Calculated properties

Sb3AsTe6 (space group P21/m) was studied in G0W0 with spin-orbit coupling, where its calculated energy gap equals 0.3 eV.
Within r2SCAN+U, MnBO3 (space group C2/c) is found to have a calculated energy gap of 0.5 eV.
Within HSE, NiGe53 (space group F-43m) is found to have a calculated energy gap of 0.0 eV.
HoAuSeS (space group P3m1) was studied in HSE (remark: 4f levels left out), where its calculated energy gap equals 1.7 eV.
Within HSE, Ca3Al2O6 (space group I4/mmm) is found to have a calculated energy gap of 4.2 eV.
Ti2Si2O7 (space group C2/m) was studied in HSE, where its calculated energy gap equals 3.2 eV.
Within HSE, Ga2TeSe2 (space group Cc) is found to have a calculated energy gap of 1.3 eV.
Within DD-r2SCANH with spin-orbit coupling, Bi3SbS6 (space group P21/m) is found to have a calculated energy gap of 1.2 eV.
Within r2SCAN+rVV10, BaZn2Si2O7 (space group Cmcm) is found to have a calculated energy gap of 4.0 eV.
Within r²SCAN, Ni2InGe (space group Pbcm) is found to have a calculated energy gap of 0.0 eV.
Within DD-r2SCANH with spin-orbit coupling, SbAsSe3 (space group Pnma) is found to have a calculated energy gap of 0.8 eV.
Within G0W0 with spin-orbit coupling, Zn2GeTe4 (space group I-42m) is found to have a calculated energy gap of 1.1 eV.
Within HSE, Sr3Ga2O6 (space group I4/mmm) is found to have a calculated energy gap of 2.9 eV.
Within optB86b-vdW, ordered GaPSe3.875S0.125 (space group P1) is found to have a calculated energy gap of 1.3 eV.
Ba4Sn3O10 (space group Cmce) was studied in r²SCAN, where its calculated energy gap equals 3.7 eV.
Pb16PdTi15O48 (space group I4mm) was studied in HSE, where its calculated energy gap equals 2.2 eV.